Simulation summary

Crystal & Symmetry & Case & Method & Remark & Result \\
\hline
triclinic Pt2NiPdTe8 & P-1, No. 2 & - & HSE & - & density of states within about 0.4 eV of the Fermi energy 0.361 states/eV per atom \\
orthorhombic Sc2NiB4 & Ibam, No. 72 & - & GGA-PBEsol & - & density of states within about 0.4 eV of the Fermi energy 0.464 states/eV per atom \\
orthorhombic HfVNi4 & Pmmn, No. 59 & - & DFT-LDA & - & density of states within about 0.4 eV of the Fermi energy 0.699 states/eV per atom \\
trigonal TaMo2O8 & P-3m1, No. 164 & - & LAK & - & density of states within about 0.4 eV of the Fermi energy 0.288 states/eV per atom \\
tetragonal Mo10B4AsP & I422, No. 97 & - & r2SCAN+D3(BJ) & - & density of states within about 0.4 eV of the Fermi energy 0.625 states/eV per atom \\
Os4O5 & Cmcm & on the lattice of Fe4O5 & HSE12s & - & density of states within about 0.4 eV of the Fermi energy 0.395 states/eV per atom \\
orthorhombic MgFe2O3 & Immm, No. 71 & constrained to the MgCu2O3 lattice & N12 & - & density of states within about 0.4 eV of the Fermi energy 0.580 states/eV per atom; spin polarisation near the Fermi level -71.77 %; largest local magnetic moment (spin contribution) 3.480 Bohr magnetons \\
tetragonal Na2ScRuO6 & P4/mmm, No. 123 & P4/mmm chemical order, 33% hetero-pairs & OFR2 & - & density of states within about 0.4 eV of the Fermi energy 0.585 states/eV per atom; spin polarisation near the Fermi level 14.44 %; largest local magnetic moment (spin contribution) 0.216 Bohr magnetons \\
Ir4Rh2NiAl7 & C2/m & - & GGA-PBEsol & - & density of states within about 0.4 eV of the Fermi energy 0.354 states/eV per atom \\
GeIn4STe6 & P-3m1 & - & v2-sregTM & - & density of states within about 0.4 eV of the Fermi energy 0.276 states/eV per atom \\
tetragonal Mg3WPd12 & P4/mmm, No. 123 & - & vdW-DF3-opt1 & - & density of states within about 0.4 eV of the Fermi energy 0.731 states/eV per atom \\
monoclinic SnGeSi7C3 & Cm, No. 8 & -4.5% (001) biaxial strain, out-of-plane dimension fixed & GGA-PBEsol & - & density of states within about 0.4 eV of the Fermi energy 0.225 states/eV per atom; total energy per atom referenced to zero strain 54.21 meV/atom; mean biaxial stress (tension positive) -13.27 GPa \\
PuIn2 & Cmmm & - & r²SCAN & not the ground state; doubtful: it relaxed to a cell whose proportions differ from the given one's by over 8% & density of states within about 0.4 eV of the Fermi energy 1.268 states/eV per atom; largest local magnetic moment (spin contribution) 5.332 Bohr magnetons \\
Mn3Si4 & I4/mmm & spins ferromagnetic & DFT-LDA & - & density of states within about 0.4 eV of the Fermi energy 0.643 states/eV per atom \\
rhombohedral In4Al3NSb6 & R3m, No. 160 & - & r²SCAN & - & density of states within about 0.4 eV of the Fermi energy 0.102 states/eV per atom \\
cubic NaTi2O4 & Fd-3m, No. 227 & - & AM05 & - & density of states within about 0.4 eV of the Fermi energy 0.353 states/eV per atom \\
orthorhombic NbCo5 & Cmmm, No. 65 & without spin polarization & r²SCAN & - & density of states within about 0.4 eV of the Fermi energy 1.481 states/eV per atom \\
cubic P & Pa-3, No. 205 & at 1.5 GPa & MS1 & doubtful & density of states within about 0.4 eV of the Fermi energy 0.326 states/eV per atom \\
trigonal Ta2TiSi2C5 & P3m1, No. 156 & P3m1 chemical order, 20% hetero-pairs & HSE & - & density of states within about 0.4 eV of the Fermi energy 0.226 states/eV per atom \\
tetragonal Y2Hf3NbRh6 & I4mm, No. 107 & - & v2-sregTM & - & density of states within about 0.4 eV of the Fermi energy 0.804 states/eV per atom \\
orthorhombic TiNbAl6 & Cmme, No. 67 & - & LAK & - & density of states within about 0.4 eV of the Fermi energy 0.279 states/eV per atom \\
Cu4SnGeTe6 & Cm & +0.5% uniaxial strain along [010] & r²SCAN & - & density of states within about 0.4 eV of the Fermi energy 0.188 states/eV per atom; total energy per atom referenced to zero strain 0.139 meV/atom; applied uniaxial stress (σ > 0 for tension) 0.367 GPa \\
rhombohedral Mn2Pd4InSn & R-3m, No. 166 & spin-polarized, FM & GGA-PBEsol & - & density of states within about 0.4 eV of the Fermi energy 0.486 states/eV per atom; spin polarisation near the Fermi level -22.41 %; largest local magnetic moment (spin contribution) 3.855 Bohr magnetons \\
rhombohedral V3Cr4 & R-3, No. 148 & at 5 GPa & BEEF-vdW & - & density of states within about 0.4 eV of the Fermi energy 0.903 states/eV per atom \\
tetragonal HfMn2Ni9 & P4/mmm, No. 123 & uniaxially strained by +0.75% along [100] & r²SCAN & - & density of states within about 0.4 eV of the Fermi energy 0.594 states/eV per atom; spin polarisation near the Fermi level -26.51 %; largest local magnetic moment (spin contribution) 3.704 Bohr magnetons; total energy per atom referenced to zero strain 0.325 meV/atom; applied uniaxial stress (σ > 0 for tension) 1.149 GPa \\
trigonal Nb2WSi3C6 & P3m1, No. 156 & +2% axial strain along [1-100] at fixed cross-section & HSE & - & density of states within about 0.4 eV of the Fermi energy 0.198 states/eV per atom \\
hexagonal Ti7P3 & P63mc, No. 186 & constrained to the Sc7P3 lattice & r²SCAN & - & density of states within about 0.4 eV of the Fermi energy 1.196 states/eV per atom \\
trigonal V2Sn3Se10 & P-3m1, No. 164 & at 2 GPa & r²SCAN & - & density of states within about 0.4 eV of the Fermi energy 0.386 states/eV per atom; spin polarisation near the Fermi level 72.97 %; largest local magnetic moment (spin contribution) 1.583 Bohr magnetons \\
orthorhombic Y3Cu3AlIn2 & Amm2, No. 38 & Amm2 chemical order, 33% hetero-pairs & BEEF-vdW & - & density of states within about 0.4 eV of the Fermi energy 0.553 states/eV per atom \\
monoclinic Fe2Co7Pt3 & Cm, No. 8 & (001) plane strained biaxially by -2% & HSE12s & - & density of states within about 0.4 eV of the Fermi energy 0.277 states/eV per atom; spin polarisation near the Fermi level -27.05 %; largest local magnetic moment (spin contribution) 3.547 Bohr magnetons \\
triclinic C4H10Br2AuN10 & P-1, No. 2 & - & BEEF-vdW & - & density of states within about 0.4 eV of the Fermi energy 0.104 states/eV per atom \\
HfTi2Zn2Al2 & C2/m & - & HSE & - & density of states within about 0.4 eV of the Fermi energy 0.556 states/eV per atom \\